ZrRu3B2 (P6/mmm) by r²SCAN => mean imaginary dielectric constant ε₂ due to interband transitions at wavelengths of 800 to 2500 nm 28
TaNi4P2 (P4_2/mnm) by r²SCAN => mean imaginary dielectric constant ε₂ due to interband transitions at wavelengths of 800 to 2500 nm 46
Y2CoSi3 (P6/mmm) by r²SCAN => mean imaginary dielectric constant ε₂ due to interband transitions at wavelengths of 800 to 2500 nm 26
ScPtGa (Pnma) by r²SCAN => mean imaginary dielectric constant ε₂ due to interband transitions at wavelengths of 800 to 2500 nm 30
PrNiGa (Pnma) by r²SCAN => mean imaginary dielectric constant ε₂ due to interband transitions at wavelengths of 800 to 2500 nm 33
BaLaNi2P2 (P-3m1) by r²SCAN => mean imaginary dielectric constant ε₂ due to interband transitions at wavelengths of 800 to 2500 nm 18
LaRuGe (I4/mmm) by r²SCAN => mean imaginary dielectric constant ε₂ due to interband transitions at wavelengths of 800 to 2500 nm 19
Y2Ru2Al (C2/c) by r²SCAN => mean imaginary dielectric constant ε₂ due to interband transitions at wavelengths of 800 to 2500 nm 34
Hf4ZnIn2 (Cmmm) by r²SCAN => mean imaginary dielectric constant ε₂ due to interband transitions at wavelengths of 800 to 2500 nm 32
CaCo2C2 (I4/mmm) by r²SCAN => mean imaginary dielectric constant ε₂ due to interband transitions at wavelengths of 800 to 2500 nm 15
CaRu2Ge2 (I4/mmm) by r²SCAN => mean imaginary dielectric constant ε₂ due to interband transitions at wavelengths of 800 to 2500 nm 28
PdSiTe4 (Cmc21) by r2SCAN+rVV10 => mean imaginary dielectric constant ε₂ due to interband transitions at wavelengths of 800 to 2500 nm 29
ZrIrPt2 (P4/mmm) by r²SCAN => mean imaginary dielectric constant ε₂ due to interband transitions at wavelengths of 800 to 2500 nm 24
Pd5AgBi2 (I4/mmm) by r²SCAN => mean imaginary dielectric constant ε₂ due to interband transitions at wavelengths of 800 to 2500 nm 38
Sc2CrGaC (P4/mmm) by r²SCAN => mean imaginary dielectric constant ε₂ due to interband transitions at wavelengths of 800 to 2500 nm 16
Ca2CoIr3 (R-3m) by r²SCAN => mean imaginary dielectric constant ε₂ due to interband transitions at wavelengths of 800 to 2500 nm 50
Ba2Ir3 (Cmce) by r²SCAN => mean imaginary dielectric constant ε₂ due to interband transitions at wavelengths of 800 to 2500 nm 28
NiPt2Au (P4mm) by r²SCAN => mean imaginary dielectric constant ε₂ due to interband transitions at wavelengths of 800 to 2500 nm 55
ScRu2Ge (P4/mmm) by r²SCAN => mean imaginary dielectric constant ε₂ due to interband transitions at wavelengths of 800 to 2500 nm 11
Mg2Pd5In (Pbam) by r²SCAN => mean imaginary dielectric constant ε₂ due to interband transitions at wavelengths of 800 to 2500 nm 35
Ba5In3Ga2Sn (P-6m2) by r²SCAN => mean imaginary dielectric constant ε₂ due to interband transitions at wavelengths of 800 to 2500 nm 23
Sc2Pd3Si5 (Ibam) by r²SCAN => mean imaginary dielectric constant ε₂ due to interband transitions at wavelengths of 800 to 2500 nm 33
Sc3Rh7As4 (C2/m) by r²SCAN => mean imaginary dielectric constant ε₂ due to interband transitions at wavelengths of 800 to 2500 nm 31
BaMgGe2 (Pnma) by r²SCAN => mean imaginary dielectric constant ε₂ due to interband transitions at wavelengths of 800 to 2500 nm 18
Y4HfPd15 (P4/mmm) by r²SCAN => mean imaginary dielectric constant ε₂ due to interband transitions at wavelengths of 800 to 2500 nm 6.9
V2CrRu (P4/mmm) by r²SCAN => mean imaginary dielectric constant ε₂ due to interband transitions at wavelengths of 800 to 2500 nm 33
Ti2TaGe2 (P4/mbm) by r²SCAN => mean imaginary dielectric constant ε₂ due to interband transitions at wavelengths of 800 to 2500 nm 33
Y3Sc2Zn3 (Immm) by r²SCAN => mean imaginary dielectric constant ε₂ due to interband transitions at wavelengths of 800 to 2500 nm 25
Ti2VPtC (P4/mmm) by r²SCAN => mean imaginary dielectric constant ε₂ due to interband transitions at wavelengths of 800 to 2500 nm 26
Sc5Ni4Zn (P4/mmm) by r²SCAN => mean imaginary dielectric constant ε₂ due to interband transitions at wavelengths of 800 to 2500 nm 15
Ti6GeC3 (P21/m) by r²SCAN => mean imaginary dielectric constant ε₂ due to interband transitions at wavelengths of 800 to 2500 nm 35
LaMnSi (P4/nmm) by r²SCAN => mean imaginary dielectric constant ε₂ due to interband transitions at wavelengths of 800 to 2500 nm 25